Computed values

FePd2Au [P4/mmm]
functional: DFT-r2SCAN
density of states at the Fermi energy including spin-orbit interaction: 0.42 per eV per atom

Ni5Pt6As [Immm]
functional: DFT-r2SCAN
formation energy per atom: -0.11 eV/atom